Computed values

crystal & case & functional & remark & magnetic moment of the Ru solute [μB] \\
\hline
Ru solute at the Cu Σ5(310)[001] STGB (fcc) & substituting for Cu, 1.24 solute atoms per nm² & DFT-PBEsol & the functionals differ on the solute's moment & 0.00 \\